Calculated properties

[LDA] ordered SnPtS3Te0.5Se0.5 (space group Cm): calculated E_g = 0.64 eV
[HSE] AsBiSb2Sc4 (space group P2/m): bulk modulus = 74 GPa
[MACE-MPA-0 (machine-learned potential)] CoNi5 (space group P4/mmm), -1.6% uniaxial strain along [110] (remark: without LO-TO splitting): highest-frequency Γ mode without LO–TO splitting = 265 1/cm
[PET-OMAD-S (machine-learned potential)] In3AlP2Sb2 (space group Cm): Voigt–Reuss–Hill shear modulus = 24.23 GPa, aggregate Young's modulus Y (VRH) = 63.23 GPa, Hill-averaged Poisson ratio = 0.305, empirically predicted hardness H_V = 3.659 GPa, longitudinal wave velocity of the polycrystalline aggregate = 4.160 km s⁻¹, transverse elastic wave velocity in the polycrystal = 2.204 km s⁻¹
[r²SCAN] Ge2Si2VW (space group P4mm): formation energy from the elements = -0.16 eV per atom
[GGA-PBEsol] CeC2 (space group I4/mmm): lowest zone-center optical phonon frequency (negative if imaginary) = 336.6 1/cm
[PET-MAD-S 1.6 (machine-learned potential)] ordered GeS0.6Se0.4 (space group R-3m): C44 = 54.95 GPa, Hill-averaged Poisson ratio = 0.241, longitudinal wave velocity of the polycrystalline aggregate = 4.617 km s⁻¹, transverse elastic wave velocity in the polycrystal = 2.697 km s⁻¹, Θ_D (elastic) = 323.4 K
[MACE-MPA-0 (machine-learned potential)] CuGa2Zr (space group P4/nmm): formation energy from the elements = -0.39 eV per atom
[r2SCAN+D3(BJ)-ATM] AuFrSe (space group Cmcm), with the lattice vectors of FrAuS (remark: without LO-TO splitting): highest-frequency Γ mode without LO–TO splitting = 250 1/cm
[LDA] C4HfSiTi2 (space group P3m1) (remark: doubtful: it includes the strain energy of another functional's geometry): formation energy from the elements = -0.12 eV per atom
[MACE-MPA-0 (machine-learned potential)] ordered Mg0.2Hg0.6Zn0.2Te (space group R3m), -1.2% axial strain in the [11-20] direction: atomic volume = 35.0 A^3/atom
[GGA-PBEsol] BaFeRuS6 (space group P-6m2): crystallographic density D_x = 4.144 g cm⁻³, mean NN distance = 2.349 Å, length of lattice vector a = 6.008 Å, c = 6.236 Å, average distance from the S site to its 2 nearest neighbors = 2.244 Å
[rVV10] Bi3SbSe6 (space group R3m): lowest zone-center optical phonon frequency (negative if imaginary) = 18.90 1/cm
[LDA] LiPdSnY (space group F-43m): hole conductivity effective mass (directional harmonic mean) = 0.264 m_0
[SG4] ordered Cd0.25Mg0.75Te (space group Pmm2): lowest zone-center optical phonon frequency (negative if imaginary) = 36.13 1/cm, orientationally averaged electronic relative permittivity ε_r,∞ = 6.276, zero-frequency electronic refractive index (directional average) = 2.505
[r²SCAN] B2Mo2Pt (space group Immm), with the lattice vectors of Mo2CoB2: e-ph coupling constant = 0.424, electron mean free path at 300 K = 6.296 nm